Q: What does r2SCAN-D4//ωB97X-D3(BJ) give for the reaction TiHF3(g) + e⁻ → TiHF2(g) + F⁻(g) (remark: not checked against measurements)?
A: The thermodynamic threshold energy at 0 K is 2.93 eV.

Q: What does transition-state theory on optB88-vdW//r2SCAN+rVV10 give for the reaction WF6 → WF5* + F* at a full inhibitor layer of acetylacetone (enol) (bound by Hacac + NH2* → C5H7O2* + NH3; 3.4 per nm²) on a-Si3N4 with an areal density of 4.3 per nm² for NH2 and 4.3 per nm² for NH (surface cell area 1.16 nm², p = 10 Pa) (remark: not checked against measurements; from a constrained structure, not a true saddle; its edge-sharing tetrahedra may be unusually reactive; one patch of a glass that a learned potential made; the slab has a lower form; with estimated vibrations)?
A: The Arrhenius activation energy Ea with the adsorbed state as initial state, T = 400 °C is 1.60 eV, the log10 of the forward rate constant from the adsorbed state (s⁻¹) at 400 °C is 0.7, the log10(k_rev/s⁻¹) at 400 °C is 6.2 and the log10(r_fwd / s⁻¹) per site at 400 °C, reverse reaction neglected is -8.4.

Task: estimate the HSE06 (relaxed in HSE06) + transition-state theory with r2SCAN prefactors result for an O vacancy in amorphous In-Ga-Zn oxide (In:Ga:Zn = 2:1:2) (161-atom sample no. 5) (remark: a learned potential made the glass; not checked against measurements; corrected for the glass's own relaxation).
Answer: log10 diffusion coefficient (cm²/s) of the defect with charge +2 at T = 100 °C -21.9, log10 diffusion coefficient (cm²/s) of the defect with charge +2 at T = 200 °C -17.9, log10 diffusion coefficient (cm²/s) of the defect with charge +2 at T = 300 °C -15.3 and log10 diffusion coefficient (cm²/s) of the defect with charge +2 at T = 400 °C -13.4

Task: estimate the hybrid DFT (HSE06) result for O at an interstitial site in low-density amorphous InGaZnO4, ρ = 5.53 g cm⁻³ (at a site where it rests at charge 0 as a peroxide ion, with O bonded to Ga at 1.91 Å, Zn at 2.02 Å, and O bonded to Zn at 1.90 Å, In at 2.20 Å, Fermi level at the conduction band minimum, against ½O2) (remark: a learned potential made the glass; not checked against measurements, and a related check on crystals missed; a single hole may be bound too weakly; one site in one model; includes a lasting rearrangement of the glass; a lower form of another sort isn't counted).
Answer: formation energy at charge -1 0.32 eV

Task: estimate the r2SCAN-D4//ωB97X-D3(BJ) result for the gas-phase DI process e⁻ + IrF2(NH2) → 2e⁻ + IrF2⁺ + NH2 (remark: not checked against measurements).
Answer: thermodynamic threshold energy at 0 K 13.05 eV

Task: estimate the rev-vdW-DF2 result for CH3C(CH2)CH2_ads → CH3C(CH)CH2_ads + H_ads on aluminum-terminated Al3Ta(110).
Answer: d(C–H) at the transition state for the bond being cleaved 1.52 Å, transition-state imaginary-mode wavenumber with immobile slab atoms, sign dropped 991 cm⁻¹, net QTAIM charge on the adsorbate in the transition state -1.44 e and zero-point energy correction to the forward activation energy -0.21 eV

Task: estimate the LAK result for NiGe2 [#64] (r2SCAN-optimized geometry, lattice parameters a > b > c).
Answer: specific Sharvin conductance, (111) plane 0.642 ×10¹⁵ S/m²

Task: estimate the HSE06-D3(BJ)//r2SCAN+rVV10 result for the etch step (*CH2)(*O)2SiF + H2O(g) → (*CH2)(*O)SiF(OH) + *OH (H2O breaking the Si-O back bond; CH2 in place of one of the site's O neighbours) on α-cristobalite SiO2(101) at a single-silanol coverage of 4.9 groups/nm² (cell area 1.63 nm²).
Answer: calculated gap between the highest occupied and lowest unoccupied levels of the thin slab before reaction, including surface states 7.75 eV, highest occupied level of the slab relative to the vacuum level before reaction -9.10 eV, position of the slab's lowest empty level prior to reaction, with the vacuum level set to zero -1.35 eV, calculated band gap of the thin slab at the transition state, including surface states 7.06 eV and calculated E_gap (thin slab, incl. surface states, products adsorbed) 7.53 eV